Crystal	Space group	System	Functional	Remark	Result
PHF2	P212121	-0.75% (001) biaxial strain	TPSS	-	calculated lowest direct bandgap 3.364 eV
MgPbS2	P4/mmm	-	PET-MAD-S 1.6 (machine-learned potential)	-	formation energy per atom -1.0 eV/atom
BaSrIn2O5	Cc	+0.5% strain applied along the [100] axis	PBE	doubtful	hole conductivity effective mass (directional harmonic mean) 0.766 m_0
Ba3ZnP2S	P4/mmm	at 1 GPa	PET-MAD-S 1.6 (machine-learned potential)	-	min. optical phonon freq. at Γ (imag. as negative) 35.67 1/cm
InGaAl2N4	Pm	+0.75% (010) biaxial strain	HSE06@PBE	-	calculated E_g 2.8 eV
GeBiSbSe4	I-4m2	-	RPBE	-	formation energy per atom -0.2 eV/atom
LaVS4	P2/m	-	r²SCAN+D3(BJ)-ATM	-	density of states within about 0.2 eV of the Fermi energy 0.182 states/eV per atom; spin polarization near the Fermi level 78.97 %; maximum site-projected spin moment 1.570 μ_B
In2SeS	Pmn21	at 2 GPa	PBE	-	hole conductivity effective mass (directional harmonic mean) 0.331 m_0